Calculations on Sr2CaO3 (P-3m1) with DFT-r2SCAN yield a W_adh with Ag(001) (DFT, r²SCAN) of 0.37 J/m², a r2SCAN interface energy with Ag(001) of 1.27 J/m² and a wetting ratio W_ad/2γ with Ag(001) (r²SCAN) of 0.18.

With DFT-r2SCAN, we obtain for silicon (110) covered by nickel disilicide a γ_int of 0.882 J/m².

With HSE06 with spin-orbit coupling where it matters, averaged at 300 K, over all directions, we obtain for Cd3Te2S (P3m1) a direction-averaged hole mass from HSE06 of 0.31 m_0.

Calculations on cubic LuPd (100) deposited on cubic iron disulfide (100) with r2SCAN+rVV10 yield a shortest interatomic distance across the interface of 2.46 Å and an interface dipole Δ of -1.08 eV.

With r2SCAN+rVV10, we obtain for trigonal lanthanum oxide (01-11) deposited on tetragonal lanthanum oxytelluride (101) a W_sep of 1.19 J/m², a shortest interatomic distance across the interface of 2.40 Å and an interface dipole Δ of 0.254 eV.

With r2SCAN+rVV10 with HSE06 band edges, we obtain for the tetragonal Ga2AsP (100) [zincblende (110)]/orthorhombic SrN6 (001) heterointerface a valence-band offset (Ga2AsP minus SrN6) of 2.55 eV and a conduction-band offset (Ga2AsP minus SrN6) of -0.601 eV.

Calculations on tetragonal dititanium nitride (110) deposited on tetragonal Ba2HfS4 (110) with r2SCAN+rVV10 with HSE06 band edges (remark: this method failed a lab check: a barrier's change between two metals on one substrate) yield a Schottky barrier Φ_n of -0.498 eV and a Schottky barrier Φ_p of 2.12 eV.

With HSE06+SOC, we obtain for an In0.5Al0.0625Ga0.4375As/GaSb0.6875As0.3125 heterostructure on InP(001) a conduction-band offset (GaSb0.6875As0.3125 minus In0.5Al0.0625Ga0.4375As) of 0.504 eV, a valence-band offset (In0.5Al0.0625Ga0.4375As minus GaSb0.6875As0.3125) of -0.595 eV, a theoretical band gap E_g of In0.5Al0.0625Ga0.4375As of 0.742 eV and a theoretical band gap E_g of GaSb0.6875As0.3125 of 0.652 eV.